crystal; symmetry; system; functional; DOS within ~0.4 eV of EF [states/eV per atom]
Al3Ga; No. 65; -; DFT-PBE; 0.395
HfAgGa2; P4/mmm; neutral Hf-on-Ag antisite, 32-atom cell; DFT-PBE; 0.395